Compound; System; Functional; Remark; Harmonic wavenumber (64-site cell, one k-point) [cm-1]
diamond cubic Si; B(Si)–Ni(i) pair, charge -1, C3v symmetry, local vibrational mode: the only one found about its light atoms; RPBE at r²SCAN's lattice; further local modes may be missing; 721